DFT results

tetragonal Be$_2$TeSe in No. 122
functional: r2SCAN with independent particles and HSE06's gap, at 589 nm
birefringence at 589 nm, if that lies below the direct gap: 0.003
refractive index at 589 nm, if that lies below the direct gap: 2.63

orthorhombic CaO$_3$ in No. 41
functional: r2SCAN with independent particles and HSE06's gap, at 589 nm
birefringence at 589 nm, if that lies below the direct gap: 0.061
refractive index at 589 nm, if that lies below the direct gap: 1.71

LiCu5I6 in C2
functional: r2SCAN with independent particles and HSE06's gap, at 589 nm
birefringence at 589 nm, if that lies below the direct gap: 0.003
refractive index at 589 nm, if that lies below the direct gap: 2.30

orthorhombic Lu$_2$Ba$_2$O$_5$ in No. 46
functional: r2SCAN with independent particles and HSE06's gap, at 589 nm
birefringence at 589 nm, if that lies below the direct gap: 0.017
refractive index at 589 nm, if that lies below the direct gap: 1.93

orthorhombic Al$_3$ScN$_4$ in No. 38
functional: r2SCAN with independent particles and HSE06's gap, at 589 nm
birefringence at 589 nm, if that lies below the direct gap: 0.024
refractive index at 589 nm, if that lies below the direct gap: 2.22

wurtzite-derived Zn$_2$PN$_3$
functional: r2SCAN with independent particles and HSE06's gap, at 589 nm
birefringence at 589 nm, if that lies below the direct gap: 0.006
refractive index at 589 nm, if that lies below the direct gap: 2.18

YSc(BO3)2 in R-3
functional: r2SCAN with independent particles and HSE06's gap, at 589 nm
birefringence at 589 nm, if that lies below the direct gap: 0.057
refractive index at 589 nm, if that lies below the direct gap: 1.79

rhombohedral zinc germanate
functional: r2SCAN with independent particles and HSE06's gap, at 589 nm
birefringence at 589 nm, if that lies below the direct gap: 0.024
refractive index at 589 nm, if that lies below the direct gap: 1.77